Computed values

Compound  Symmetry  Method  Result
Nb5Te4  I4/m, No. 87  MACE-MPA-0 (machine-learned potential)  G_VRH 36.45 GPa; isotropic Young's modulus in the Voigt–Reuss–Hill (VRH) scheme 97.02 GPa; stiffness matrix element C11 130.6 GPa; stiffness matrix element C12 109.4 GPa; stiffness matrix element C13 61.84 GPa; stiffness matrix element C33 139.2 GPa
Hf4Sb2VZr2  Amm2, No. 38  MACE-MPA-0 (machine-learned potential)  G_VRH 47.27 GPa; isotropic Young's modulus in the Voigt–Reuss–Hill (VRH) scheme 123.3 GPa; maximum phonon frequency at Γ (simulation cell) 194.5 cm⁻¹; energy of mixing ΔE_mix (reference states: Zr6VSb2 and Hf6VSb2, both in space group P-62m) 13.86 meV per atom; ν_VRH 0.304; polycrystalline P-wave velocity 4.035 km s⁻¹
Au4CoCu3In4  P2/m, No. 10  PET-OMat-S (machine-learned potential)  G_VRH 34.10 GPa; isotropic Young's modulus in the Voigt–Reuss–Hill (VRH) scheme 90.31 GPa; maximum phonon frequency at Γ (simulation cell) 227.7 cm⁻¹; energy of mixing ΔE_mix (reference states: CuAuIn and CoAuIn, both in space group Imma) -1.865 meV per atom; ν_VRH 0.324; polycrystalline P-wave velocity 3.508 km s⁻¹
B2Co2Nb  Cmc21, No. 36  SevenNet-l3i5 (machine-learned potential)  G_VRH 105.5 GPa; isotropic Young's modulus in the Voigt–Reuss–Hill (VRH) scheme 280.1 GPa; ν_VRH 0.327; polycrystalline P-wave velocity 7.232 km s⁻¹; transverse elastic wave velocity in the polycrystal 3.664 km s⁻¹; ΘD (elastic) 571.0 K
Hf3ZrSe6  R-3  PET-MAD-S 1.6 (machine-learned potential)  G_VRH 46.47 GPa; isotropic Young's modulus in the Voigt–Reuss–Hill (VRH) scheme 114.1 GPa; stiffness matrix element C11 123.9 GPa; stiffness matrix element C12 29.99 GPa; stiffness matrix element C13 50.63 GPa; stiffness matrix element C33 120.7 GPa
Mg5S3TeSe  Imm2  PET-OMat-S (machine-learned potential)  G_VRH 41.12 GPa; isotropic Young's modulus in the Voigt–Reuss–Hill (VRH) scheme 101.1 GPa; maximum phonon frequency at Γ (simulation cell) 328.4 cm⁻¹; energy of mixing ΔE_mix (reference states: Mg5S3Se2 and Mg5S3Te2, both in space group Immm) 11.52 meV per atom; ν_VRH 0.229; polycrystalline P-wave velocity 5.797 km s⁻¹
Ca2SSe3Sr4Te2  C2/m, No. 12  SevenNet-0 (machine-learned potential)  G_VRH 20.48 GPa; isotropic Young's modulus in the Voigt–Reuss–Hill (VRH) scheme 52.33 GPa; maximum phonon frequency at Γ (simulation cell) 213.4 cm⁻¹; energy of mixing ΔE_mix (reference states: Ca6SSe3Te2 and Sr6SSe3Te2, both in space group C2/m) 21.85 meV per atom; ν_VRH 0.278; polycrystalline P-wave velocity 3.993 km s⁻¹
BiPd2  Cmc21, No. 36  PET-MAD-S 1.6 (machine-learned potential)  G_VRH 19.51 GPa; isotropic Young's modulus in the Voigt–Reuss–Hill (VRH) scheme 55.26 GPa; ν_VRH 0.416; polycrystalline P-wave velocity 3.348 km s⁻¹; transverse elastic wave velocity in the polycrystal 1.266 km s⁻¹; ΘD (elastic) 159.8 K
Ge5SiW3  C2, No. 5  PET-OMAD-S (machine-learned potential)  G_VRH 113.6 GPa; isotropic Young's modulus in the Voigt–Reuss–Hill (VRH) scheme 284.6 GPa; maximum phonon frequency at Γ (simulation cell) 353.3 cm⁻¹; energy of mixing ΔE_mix (reference states: WSi2 and WGe2, both in space group P6222) 12.82 meV per atom; ν_VRH 0.253; polycrystalline P-wave velocity 5.373 km s⁻¹
Cs2H2Pd  I4/mmm, No. 139  MACE-MPA-0 (machine-learned potential)  G_VRH 3.76 GPa; isotropic Young's modulus in the Voigt–Reuss–Hill (VRH) scheme 10.43 GPa; stiffness matrix element C11 25.92 GPa; stiffness matrix element C12 12.59 GPa; stiffness matrix element C13 4.65 GPa; stiffness matrix element C33 43.09 GPa
FInS4Sb2  C2/m, No. 12  SevenNet-0+D3(BJ) (machine-learned potential)  G_VRH 16.92 GPa; isotropic Young's modulus in the Voigt–Reuss–Hill (VRH) scheme 44.30 GPa; ν_VRH 0.309
AuCa2Cu  Cmmm, No. 65  SevenNet-0 (machine-learned potential)  G_VRH 18.47 GPa; isotropic Young's modulus in the Voigt–Reuss–Hill (VRH) scheme 48.74 GPa; stiffness matrix element C11 66.73 GPa; stiffness matrix element C12 33.26 GPa; stiffness matrix element C13 34.88 GPa; stiffness matrix element C33 64.70 GPa
Ag2In2SSeTe2  C2, No. 5  PBEsol  G_VRH 14.05 GPa; isotropic Young's modulus in the Voigt–Reuss–Hill (VRH) scheme 38.31 GPa; maximum phonon frequency at Γ (simulation cell) 279.4 cm⁻¹; energy of mixing ΔE_mix (reference states: Ag2In2STe3 and Ag2In2SSe3, both in space group C2) 10.54 meV per atom; ν_VRH 0.363; polycrystalline P-wave velocity 3.358 km s⁻¹
AgCoY2  P4/mmm, No. 123  MACE-MPA-0 (machine-learned potential)  G_VRH 30.57 GPa; isotropic Young's modulus in the Voigt–Reuss–Hill (VRH) scheme 79.95 GPa; stiffness matrix element C11 120.8 GPa; stiffness matrix element C12 37.61 GPa; stiffness matrix element C13 51.68 GPa; stiffness matrix element C33 100.4 GPa
Ni5PPt6  Immm, No. 71  MACE-MPA-0 (machine-learned potential)  G_VRH 61.07 GPa; isotropic Young's modulus in the Voigt–Reuss–Hill (VRH) scheme 167.1 GPa; ν_VRH 0.368; polycrystalline P-wave velocity 4.361 km s⁻¹; transverse elastic wave velocity in the polycrystal 1.991 km s⁻¹; ΘD (elastic) 281.1 K
Al2GaN6Sc3  Cm, No. 8  PET-MAD-S 1.6 (machine-learned potential)  G_VRH 69.86 GPa; isotropic Young's modulus in the Voigt–Reuss–Hill (VRH) scheme 182.5 GPa; ν_VRH 0.306